Fe$_{2}$O$_{3}$ in R-3c, No. 167, -3% uniaxial strain along [0001] by GGA-PBE => unit-cell parameter a 4.838 Å, unit-cell parameter c 12.92 Å, mass per unit volume 6.075 g/cm³, mean NN distance 1.895 Å, smallest first-neighbour distance of iron 1.895 Å, first-shell Fe bond distance (max.) 1.961 Å; vs experiment: unstrained Fe2O3 (haematite, R-3c): density = 5.3 g/cm³ (specific gravity); unstrained Fe2O3 (α, hematite, R-3c): a = 5.036, c = 13.749 Å
epsilon-FeSi by DFT-LDA => cell volume per atom 10.5 Å^3/atom